Q: What does DD-PBE0 on HSE06 geometries give for N_O in B1 MgO (charge +2, spin 1/2, about C2v symmetry, nucleus: Mg with 5 O at 2.01 to 2.11 Å and 1 N at 2.33 Å, 2.33 Å from the atom with the most spin, mean of 2 alike) (remark: this charge is never the stable one)?
A: The C_Q(²⁵Mg) is 5.56 MHz and the integrated spin magnetization in the atom's Voronoi volume is 0.022 electrons.